According to DFT (r2SCAN), a (11-20) slab of hexagonal SrAuAs (#187) (4.4 Å slab) has an average distance from each atom to its closest neighbor of 2.686 angstrom, a slab thickness between the outermost nuclei of 2.335 angstrom and a shortest interatomic distance of 2.488 angstrom.